First-principles data

* lone W atom adsorbed on Cu(110) with both in-plane lattice constants expanded by 3%: transition-state theory on RPBE with r²SCAN+rVV10's prefactor (remark: not checked against measurements; the adatom is metastable, as it's lower once it enters or rearranges the surface; functionals disagree on its spin) hopping rate per path in the second easiest direction at 25 °C 9.5e-15 s⁻¹, hopping rate per path in the second easiest direction at 100 °C 1.9e-09 s⁻¹, hopping rate per path in the second easiest direction at 250 °C 0.0020 s⁻¹, hopping rate per path in the second easiest direction at 400 °C 4.4 s⁻¹